At the optB88-vdW level, PbSi4O9 (space group C2) (remark: doubtful: it includes the strain energy of another functional's geometry) shows a formation enthalpy of -2.7 eV atom⁻¹.
According to PET-OMat-S (machine-learned potential), MgLi2SiS4 (space group I-42m) has a lowest q = 0 optical phonon frequency ν_opt (minus sign if imaginary) of 123.6 cm-1.
According to HSE, titanium palladium gallium antimonide (Ti2Pd2GaSb) (space group Ama2) (at 10 GPa) has a computed direct gap Eg,dir of 0.962 eV.
According to GGA-PBEsol, intermetallic NbIr2 (space group Cmcm) (on the lattice of CrIr2) has a DOS near EF (about ±0.2 eV) of 0.703 states/eV per atom.
According to DD-r2SCANH, NaScPb2O6 (space group R3) has a computed direct gap Eg,dir of 2.304 eV.
At the HSE level, magnesium molybdenum telluride (MgMo5Te8) (space group F-43m) shows a volume per atom of 26 Å³/atom.
According to HISS, RuCu5Al4 (space group P3m1) has a DOS near EF (about ±0.2 eV) of 0.284 states/eV per atom, a DOS spin polarization near EF of -14.70 % and a largest on-site spin moment of 1.445 Bohr magnetons.
According to HSE, AcLaTl2Te3Se (space group P1) has a ρ_calc of 6.718 g/cm^3, a mean nearest-neighbor separation of 3.221 Å, a unit-cell parameter a of 9.344 Å, a lattice parameter b of 9.347 Å and a c-axis length of 9.716 Å.